Calculated properties

r²SCAN run on BaLa12Sn2TcO24 (R-3) finished: mean atomic volume = 17.2 A^3/atom
r²SCAN run on MnFe₃Ga (P2₁/m), (001) face finished: surface energy = 1.97 J/m^2
r²SCAN run on CaHf₂Ti₂N₅ (C2/m) finished: formation enthalpy = -1.79 eV per atom
HSE06 run on SrRu₂O₈ (I-4) finished: calculated bandgap energy = 1.20 eV